Calculated properties

Within phonons alone in r2SCAN, at 300 K, Sc₂Mg₂Cd₃Zn (space group P4̄m2, tetragonal) is found to have a mean free path of conduction electrons at 300 K with the r2SCAN meta-GGA of 13.5 nm.
LaIrGe₂ (space group Cmcm, orthorhombic) was studied in phonons alone in r2SCAN, at 300 K, where its mean free path of conduction electrons at 300 K with the r2SCAN meta-GGA equals 4.8 nm.
Within phonons alone in r2SCAN, at 300 K, LiPd2In (space group I4/mmm) is found to have a mean free path of conduction electrons at 300 K with the r2SCAN meta-GGA of 27.9 nm.
CaYCdIn (space group F4̄3m, cubic) was studied in phonons alone in r2SCAN, at 300 K, where its mean free path of conduction electrons at 300 K with the r2SCAN meta-GGA equals 11.7 nm.
Within phonons alone in r2SCAN, at 300 K, LiCa₂Ga (space group Fm3̄m, cubic) is found to have a mean free path of conduction electrons at 300 K with the r2SCAN meta-GGA of 7.0 nm.
Within phonons alone in r2SCAN, at 300 K, LiAl₅ (space group Cmmm, orthorhombic) is found to have a mean free path of conduction electrons at 300 K with the r2SCAN meta-GGA of 13.7 nm.
LaIrSi₂ (space group Cmcm, orthorhombic) was studied in phonons alone in r2SCAN, at 300 K, where its mean free path of conduction electrons at 300 K with the r2SCAN meta-GGA equals 4.7 nm.
Within phonons alone in r2SCAN, at 300 K, ThZrBi (space group I4/mmm) is found to have a mean free path of conduction electrons at 300 K with the r2SCAN meta-GGA of 6.1 nm.
HfSiAs (space group P4/nmm, tetragonal) was studied in phonons alone in r2SCAN, at 300 K, where its mean free path of conduction electrons at 300 K with the r2SCAN meta-GGA equals 9.2 nm.
AcGe₃ (space group P6₃/mmc, hexagonal) was studied in phonons alone in r2SCAN, at 300 K, where its mean free path of conduction electrons at 300 K with the r2SCAN meta-GGA equals 4.3 nm.
SrPd₃Be₂ (space group P6/mmm, hexagonal) was studied in phonons alone in r2SCAN, at 300 K, where its mean free path of conduction electrons at 300 K with the r2SCAN meta-GGA equals 15.4 nm.
CaNiCuP₂ (space group I4̄m2, tetragonal) was studied in phonons alone in r2SCAN, at 300 K, where its mean free path of conduction electrons at 300 K with the r2SCAN meta-GGA equals 13.8 nm.
ThRu₂Ge₂ (space group I4/mmm, tetragonal) was studied in phonons alone in r2SCAN, at 300 K, where its mean free path of conduction electrons at 300 K with the r2SCAN meta-GGA equals 7.2 nm.
Within phonons alone in r2SCAN, at 300 K, OsRhAl₂ (space group Fm3̄m, cubic) is found to have a mean free path of conduction electrons at 300 K with the r2SCAN meta-GGA of 42.3 nm.
LaTiSi₃ (space group P6₃/mmc, hexagonal) was studied in phonons alone in r2SCAN, at 300 K, where its mean free path of conduction electrons at 300 K with the r2SCAN meta-GGA equals 13.5 nm.
CaZn (space group Pm3̄m, cubic) was studied in phonons alone in r2SCAN, at 300 K, where its mean free path of conduction electrons at 300 K with the r2SCAN meta-GGA equals 7.5 nm.